Calculated properties

Q: What does r2SCAN give for a Zn atom (bonded to 4 O; 3.61 Å from the defect) at an O vacancy holding one H (charge -1; as H on metal; the missing O was bonded to 1 In, 1 Ga and 2 Zn; nearest metals Ga at 1.5 Å, Zn at 1.9 Å, Zn at 2.6 Å, In at 2.7 Å and Ga at 3.6 Å) in a-In–Ga–Zn–O with cation ratio In:Ga:Zn = 1:3:2 (remark: such values missed their lab check; a learned potential made the glass; it may ionize in a larger cell; metals trap two of the electrons, and in HSE06 such forms are almost never as stable as charge +1)?
A: The ⁶⁷Zn quadrupolar coupling constant C_Q is -22.5 MHz and the η$_{Q}$ is 0.69.

Task: estimate the r2SCAN+rVV10 on r2SCAN geometries result for interstitial Sb in amorphous SiO$_{2}$ (charge state q = 0, lowest-energy site per supercell, averaged over supercells) (remark: not checked against measurements; a learned potential made the glass).
Answer: solution energy relative to bulk Sb 2.44 eV and solution energy relative to an isolated Sb atom -0.35 eV

Q: What does harmonic transition-state theory on optB88-vdW//rev-vdW-DF2 give for the reaction Mo(CH2CHCH2)Cp(CO)2* → Mo(cyclo[CCHCHCHCH])(CH2CHCH2)(CO)2* + H* on Mo(110) precovered with 4.6 H per nm² (supercell area of 1.75 nm²) (remark: the same calculation in rev-vdW-DF2 missed its lab check on clean surfaces' barriers; a bond is so stretched that an adsorbate may be little more than its pieces; an adsorbed state may be short-lived; the barrier may be far too high, as the path may not begin at the reactant's lowest pose; may be too fast, as any rise to the separated fragments isn't counted)?
A: The log10 of the forward rate constant in s⁻¹ at 200 °C is 1.6, the log10 of the forward rate constant in s⁻¹ at 300 °C is 3.5 and the log10 of the forward rate constant in s⁻¹ at 400 °C is 4.8.

Q: What does r2SCAN+rVV10 on rescaled r2SCAN geometries give for O$_{\mathrm{i}}$ diffusion in Mo$_{3}$Si (trimolybdenum silicide) in Pm$\bar{3}$n, no. 223 (remark: not checked against measurements)?
A: The migration barrier for 3D diffusion without ZPE correction is 0.87 eV and the activation energy for three-dimensional migration including r2SCAN zero-point energy is 0.84 eV.

Q: What does LDA give for the antipolar Pbca phase of ZrO$_{2}$ with Ba substituted on 3.12% of the cation sites and 1.56% of the O sites vacant for charge compensation (Zr$_{31}$BaO$_{63}$ SQS supercell, one configuration, matched to the polar phase's (111) plane at -2% biaxial strain, own lowest-energy orientation) (remark: not checked against measurements)?
A: The shortest lattice parameter of the pseudocubic cell is 4.964 Å, the length of the middle pseudocubic axis is 5.031 Å and the longest pseudocubic lattice constant is 5.190 Å.

Q: What does r2SCAN give for P42/nmc-phase ZrO$_{2}$ with 12.5% Y and 6.25% Ce cation substitution, compensated by vacancies on 3.12% of the O sites (stress-free, Zr$_{26}$Y$_{4}$Ce$_{2}$O$_{62}$ SQS supercell, one configuration) (remark: not checked against measurements; the tetragonal cell is distorted, and is tetragonal only on average)?
A: The theoretical band gap (counting any defect levels) is 2.32 eV.

Task: estimate the LAK ΔSCF on r2SCAN geometries result for a metal with a share of the trapped electrons at an O vacancy (charge 0) in a-In–Ga–Zn–O with cation ratio In:Ga:Zn = 2:1:3 (remark: not checked against measurements; a learned potential made the glass; some sites may ionize in a larger cell; some sites include a lasting rearrangement of the glass).
Answer: avg. ΔBE(In 3d) (8 In sites, vs. mean In BE of the defect-free film) -0.49 eV, ΔE$_{B}$(In 3d) relative to the In average in the defect-free film (minimum of 8 In sites) -0.77 eV, In 3d chemical shift with respect to the average In 3d binding energy in the defect-free film, highest of 8 sites where that atom is indium -0.06 eV, 1σ spread of the In 3d core-level binding-energy shift over 8 sites where that atom is In 0.24 eV, mean In 3d core-level binding-energy shift over the 3 sites bonded to 3 O (relative to the In mean in the defect-free film) -0.41 eV and mean In 3d core-level binding-energy shift over the 3 sites bonded to 5 O (relative to the In mean in the defect-free film) -0.62 eV

Q: What does transition-state theory on optB88-vdW//r2SCAN+rVV10 give for the reaction Ru(tmm)(CO)3 → Ru(tmm)(CO)2* + CO (Ru(tmm)(CO)3 = tricarbonyl(trimethylenemethane)ruthenium) at a full inhibitor layer of HCOOH (bound by HCOOH + OH* → CHO2* + H2O; 4.1 per nm²) on a-SiO$_{2}$ with a surface OH coverage of 4.1 per nm² (surface cell area 1.45 nm², p = 10 Pa) (remark: not checked against measurements; an unconfirmed saddle; one patch of a glass that a learned potential made; the separated products may be too high; the slab has a lower form; with estimated vibrations)?
A: The log10 of the net rate per site in s⁻¹ at 150 °C, ignoring competing reactions is -14.4, the log10 of the net rate per site in s⁻¹ at 250 °C, ignoring competing reactions is -11.8 and the log10 of the net rate per site in s⁻¹ at 350 °C, ignoring competing reactions is -10.1.

Task: estimate the r2SCAN+rVV10 result for one He atom in methylated silica glass (SiCOH) with three Si atoms per methyl group (simulation cell Si$_{30}$C$_{10}$O$_{55}$H$_{30}$) (static geometry at the minimum-energy site of one simulation cell, centre 2.98 Å from the closest atom of the guest-free glass, closest contact He···O = 2.99 Å) (remark: the glass is a bond-switching model).
Answer: highest harmonic vibrational wavenumber of the guest in the rigid glass 110 cm^-1 and 2nd highest harmonic frequency of the guest (host atoms fixed) 80 cm^-1

Q: What does PBE0-D3(BJ) on r2SCAN+rVV10 geometries give for the reaction Si-N + HBr → Si-Br + H-N of one molecule with one Si-N bond in hydrogenated amorphous silicon carbonitride (SiCN:H) with 39% H (modelled as Si36N22C28H54) (at one 1.77 Å bond picked for a low transition state, with the attacked Si bonded to 1 H, 1 N and 2 C, and the leaving N to 1 H and 2 Si at angles of 114° and 121° to the bond) (remark: the glass is a bond-switching model)?
A: The theoretical electronic gap of the cell at k = 0 before the gas molecule enters is 5.49 eV, the theoretical E$_{g}$ (supercell, Γ, pre-reaction complex) is 5.47 eV and the theoretical cell bandgap at the Γ point after the reaction is 5.40 eV.

Q: What does transition-state theory on r2SCAN+rVV10 give for the reaction O-H* + GeH4 → O-GeH3* + H2 on a-Al$_{2}$O$_{3}$ with a surface OH coverage of 7.2 per nm² (surface cell area 1.11 nm², p = 10 Pa) (remark: this method missed its lab check on sticking probabilities; a higher saddle may lie on the way; a lower path may exist; one patch of a glass that a learned potential made; other bonds change too; the slab has a lower form)?
A: The log10 of the reverse rate constant in s⁻¹ at 250 °C is -4.7 and the log10 of the reaction probability per impingement at T = 250 °C is -15.8.

Task: estimate the rev-vdW-DF2 on r2SCAN+rVV10 geometries result for isolated Ru atom on a suspended pristine 1T-PtS$_{2}$ monolayer (remark: not checked against measurements; may not be converged; assumes that the spin changes freely).
Answer: out-of-plane migration barrier through the layer, starting at the deepest site 1.98 eV

Task: estimate the rev-vdW-DF2 result for Al(N(CH$_{3}$)$_{2}$)F$_{2}$* → Al(N(CH$_{3}$)$_{2}$)F* + F* on the Al-terminated Al$_{3}$Ta(110) surface (remark: this method puts whole depositions too far uphill).
Answer: reaction energy at infinite separation of the adsorbed species 0.78 eV

Q: What does scalar-relativistic MP2 give for an isolated neutral Te–Tl atom pair (lowest-lying state found, measured from the free-atom dissociation limit) (remark: not checked against measurements; lacks spin-orbit coupling, which matters here)?
A: The interaction potential at an internuclear distance of 2 Å is 2.459 eV, the interaction potential at an internuclear distance of 2.2 Å is -0.747 eV and the interaction potential at an internuclear distance of 2.4 Å is -2.003 eV.

Task: estimate the r2SCAN with semicore states result for an O atom (bonded to 2 In and 2 Zn at 2.07 to 2.19 Å) in amorphous In-Ga-Zn oxide (In:Ga:Zn = 5:1:6) (defect-free, quenched sample 2) (remark: such values missed their lab check; a learned potential made the glass).
Answer: nuclear quadrupole coupling constant C_Q of ¹⁷O -3.54 MHz

Task: estimate the rev-vdW-DF2 result for the reaction CH2CCH2* + O* → CH2CCH* + OH* on Ru(10-11) (remark: not checked against measurements).
Answer: reaction energy at infinite separation of the adsorbed species 0.08 eV

Task: estimate the transition-state theory with Eckart tunneling on ωB97M-V//ωB97X-D3(BJ) result for the gas-phase reaction Al(CH3CH(CH3)O)(CH3)2 + Si(OH)3(Si(OH)3) → Al(Si(OH)3)(CH3)2 + Si(OH)3(OCH(CH3)2) (second reactant: a molecular model of an oxygen vacancy, which is an Si-Si bond; surface modeled: silica) (remark: not checked against measurements; the pair has a much lower bound form, so the molecule may stay on the site instead; another of the model's groups binds in the highest saddle, which may lie too low; overstated, as the saddle lies below the reactants).
Answer: log10 of the per-collision reaction probability at 100 °C in the high-pressure limit -4.1, log10 of the per-collision reaction probability at 200 °C in the high-pressure limit -5.0, log10 of the per-collision reaction probability at 300 °C in the high-pressure limit -5.6 and log10 of the per-collision reaction probability at 400 °C in the high-pressure limit -6.0

Q: What does PBE0-D3(BJ)/SMD//B3LYP-D4 with no outer waters give for the aqueous conversion of [Au(C2H8NO)(OH)(H2O)2]³⁺ (square planar, singlet, ligand bound by 1 amine N, protonated at alcohol O ×2) to [Au(C2H7NO)(H2O)3]³⁺ (square planar, singlet, ligand bound by 1 amine N, protonated at alcohol O) (balanced by liquid water; ligand, in any protonation state: ethanolamine) (remark: not checked against measurements; a structure keeps a stray imaginary mode)?
A: The standard free energy change ΔG° at 25 °C is 4.7 kJ mol⁻¹.

Q: What does HSE06 give for W substituting for Ga, with H added, near the a-HfO$_{2}$/a-InGa$_{3}$Zn$_{2}$O$_{8}$ interface (1.5 Å into the a-InGa$_{3}$Zn$_{2}$O$_{8}$ from interface 1) (remark: one site in one model; includes a wider rearrangement of the stack; not checked against measurements)?
A: The reaction energy for defect passivation using H$_{2}$ molecules as source or sink of atoms, Fermi level at the middle of the amorphous InGa$_{3}$Zn$_{2}$O$_{8}$ band gap (exothermic negative) is -2.86 eV.

Task: estimate the PBEsol result for Ga migration by the vacancy mechanism in 4H-SiC in P63mc (path: the lowest for long-range travel within one plane, on Si's site, paired with a vacancy of Si, charge -1) (remark: a rival form or path lies close; the pair may not be bound; the supercell may bias an open shell's anisotropy; not checked against measurements).
Answer: ΔP$_{min}$, lowest principal value of the transition-state elastic dipole tensor less the orientational average of the ground-state one (P > 0 for expansion) 3.3 eV, intermediate principal value of the saddle-point elastic dipole tensor relative to the orientation-averaged ground state (positive = expansive) 8.1 eV and maximum eigenvalue of the elastic dipole difference P$_{saddle}$ − ⟨P$_{gs}$⟩, with ⟨ ⟩ the average over orientations (positive = expansive) 31.1 eV

Q: What does ωB97X-D3(BJ) give for gaseous C4F10⁻ (doublet, much stretched, anion of: decafluorobutane)?
A: The least positive Hirshfeld charge at a single F center is -0.48 e, the most positive fluorine Hirshfeld atomic charge is -0.07 e, the least positive Hirshfeld charge at a single C center is -0.08 e, the most positive carbon Hirshfeld atomic charge is 0.18 e, the least positive Hirshfeld spin population of any fluorine atom is 0.00 and the maximum Hirshfeld N$_{α}$ − N$_{β}$ on one F atom is 0.29.

Task: estimate the PBEsol result for a 6-atom Ru cluster on graphene (lowest form found, unreacted with the surface) (remark: the same calculation in r2SCAN+rVV10 missed its lab check; the program warned about an electronic state).
Answer: binding energy of one atom to the rest of the adsorbed cluster, relative to an isolated adatom (positive if bound) 3.00 eV

Q: What does PBE0-D3(BJ)//ωB97X-D3(BJ) give for the gas-phase dissociative ionization e⁻ + Cu(acac)(CO) → Cu(CO) + acac⁺ (rearranged) + 2 e⁻ (acac: acetylacetonato) (remark: not checked against measurements)?
A: The 0 K thermochemical threshold energy is 12.70 eV.

Task: estimate the r2SCAN result for Ru migration by the vacancy mechanism in ZrC in Fm-3m (on C's site, paired with a vacancy of C).
Answer: Bader charge on Ru at the saddle point -1.01 e, transition-state ruthenium magnetic moment 0.0 Bohr magnetons, relaxation volume ΔV$_{rel}$ at the transition state 21.5 Å^3, shortest Ru-C interatomic distance at the saddle point 1.99 Å and shortest Ru-Zr interatomic distance at the saddle point 2.47 Å

Task: estimate the ωB97M-V//r2SCAN+rVV10 result for the reaction Zr* + F* + Al(CH3)3(g) → Zr(CH3)* + AlF(CH3)2(g) at a top Zr atom (originally bonded to 6 F) on amorphous ZrF4 (1.39 nm² cell) (remark: not checked against measurements; one site of one small amorphous model).
Answer: reaction energy of ligand uptake 0.43 eV

Q: What does RPBE//rev-vdW-DF2 give for the reaction CH2NH2* → CH2* + NH2* on Si/Ti-terminated C54-TiSi2(131) (axes a < b < c)?
A: The transition-state energy relative to the adsorbed reactant is 0.97 eV.

Task: estimate the LAK ΔSCF on r2SCAN geometries result for an O atom (neighbours Ga at 1.94 Å (which has 5 O), In at 2.08 Å (4 O), In at 2.19 Å (6 O); 3.5 Å from the defect) at an O vacancy (charge 0; the missing O was bonded to 2 In and 2 Ga; nearest metals Ga at 1.7 Å, In at 1.8 Å, In at 2.4 Å, Ga at 2.5 Å and In at 3.3 Å) in underdense amorphous InGaZnO$_{4}$ of density 5.53 g/cm³ (remark: not checked against measurements; a learned potential made the glass).
Answer: ΔBE(O 1s) relative to the O mean in the defect-free film -0.44 eV

Task: estimate the PBEsol on HSE06 geometries result for the O vacancy complexed with the O vacancy in hexagonal lanthanum sesquioxide in P$\bar{3}$m1, no. 164 (charge -3, spin 3/2, on the O site with 4 La at a mean 2.39 Å and the O site with 4 La at a mean 2.39 Å, about C2h symmetry, nucleus: La with 7 O at 2.37 to 2.78 Å, 3.8 Å from the atom with the most spin, mean of 2 alike) (remark: the ground state is unsure).
Answer: integrated spin magnetization in the atom's Voronoi volume -0.037 electrons

Task: estimate the r2SCAN result for Al replacing Zn complexed with N replacing O in wurtzite zinc monoxide in P6$_{3}$mc, no. 186 (charge 0, Cs symmetry, local vibrational mode: the 4th highest of 9).
Answer: proportion of the vibrational mode's kinetic energy carried by an O neighbour 1.81 Å away from the Al of the defect (greatest share of 3 such neighbours) 0.30, fraction of the mode's kinetic energy on an O atom 1.81 Å from the defect's Al (2nd largest fraction among 3 such atoms) 0.28, fraction of the mode's kinetic energy on an O atom 1.81 Å from the defect's Al (3rd largest fraction among 3 such atoms) 0.21, fraction of the mode's kinetic energy localized on the defect's Al atom 0.10 and fraction of the mode's kinetic energy localized on the defect's N atom 0.04

Task: estimate the r2SCAN ΔSCF on r2SCAN+rVV10 geometries result for a C atom (in CO; bonded to O, and to Ni of the surface) of reacted Ni(CO)4 (split into C3NiO3 (on Al and Ni) and CO (on Ni)) on bare NiAl (110) substrate (1.08 nm⁻² coverage) (remark: not checked against measurements; other products may be lower).
Answer: carbon 1s binding energy plus the work function of the adsorbate-free surface, relative to the 1s binding energy of carbon bonded to oxygen and nickel in Ni(CO)$_{4}$ vapor -3.01 eV, initial-state part of the C 1s shift (relative to C bonded to O and Ni in gaseous Ni(CO)4, after adding the adsorbate-free surface's work function) 0.20 eV and final-state (screening) part of the C 1s shift (relative to C bonded to O and Ni in gaseous Ni(CO)4, after adding the adsorbate-free surface's work function) -3.21 eV

Q: What does HSE06 (partly with r2SCAN force constants) + T-matrix and Boltzmann transport give for Hf replacing Al in wurtzite aluminium nitride (q = +1, n$_{def}$ = 1 × 10²⁰ cm⁻³, no scattering by free carriers) (remark: the same calculation in r2SCAN missed its lab check on dopants that give free carriers)?
A: The average phonon-defect relaxation rate 1/τ at 2 THz, mass mismatch only is 6.7 ns⁻¹, the average phonon-defect relaxation rate 1/τ at 3 THz, mass mismatch only is 110 ns⁻¹, the average phonon-defect relaxation rate 1/τ at 4 THz, mass mismatch only is 540 ns⁻¹, the average phonon-defect relaxation rate 1/τ at 6 THz, mass mismatch only is 89 ns⁻¹, the average phonon-defect relaxation rate 1/τ at 8 THz, mass mismatch only is 58 ns⁻¹ and the average phonon-defect relaxation rate 1/τ at 12 THz, mass mismatch only is 75 ns⁻¹.

Q: What does r2SCAN on r2SCAN+rVV10 geometries give for an O atom (in O2; bonded to O, and to 2 Cu of the surface; one of 2 alike) of reacted O3 (split into O (on Cu) and O2 (on Cu)) on clean Cu(100) surface (0.99 nm⁻² coverage) (remark: other products may be lower)?
A: The ground-state q$_{Bader}$(O) is -0.54 e, the final-state Bader charge of O, including the core-hole charge is -0.40 e and the adsorbate Bader electron gain in the core-hole state (overstates charge transfer) is 0.78.